{"compound": "Ba2 Hf3 O9 Sr1", "space_group": "P2/m", "system": "neutral O vacancy defect (site 3 of 4), 30-atom cell", "method": "PBEsol", "mean radial displacement of the defect's first coordination shell (positive outward) [Å]": -0.022, "largest host-atom relaxation distance [Å]": 0.255}
{"compound": "wurtzite aluminum nitride (11-20)", "system": "6.3 Å film", "method": "vdW-DF-C09", "calculated minimum direct band gap [eV]": 2.741, "measured": "bulk AlN (adamantine, P63mc): band gap 6.2 eV (300 K)"}
{"compound": "niobium phosphide (1 1 0)", "space_group": "I41md", "system": "3.5 Å film", "method": "PBE", "electron work function [eV]": 4.17}
{"compound": "Mo3 Sn1 Te8", "space_group": "Pm", "method": "LDA", "near-Fermi-level density of states (DOS, window half-width ≈ 0.4 eV) [states/eV per atom]": 0.490}
{"compound": "NbFeZn2", "space_group": "P4/mmm", "system": "(110) surface, 3.9 Å film", "method": "PBE", "electron work function [eV]": 4.14}
{"compound": "Pt4 Ru1", "space_group": "I4/mmm", "system": "neutral Pt vacancy defect (next to 8 Pt and 4 Ru), 25-atom cell, Pt-rich", "method": "PBEsol", "remark": "doubtful: it includes the strain energy of another functional's geometry", "formation enthalpy [eV]": 2.14}
{"compound": "cadmium oxide", "space_group": "Fm-3m", "system": "P on the O site, 1 in 16", "method": "SevenNet-0 (machine-learned potential)", "substitution energy E_sub [eV]": 3.14}
{"compound": "h-BN-type magnesium oxide", "method": "LDA", "calculated minimum direct band gap [eV]": 3.199, "measured": "MgO (cubic, Fm-3m): band gap 7.5 eV"}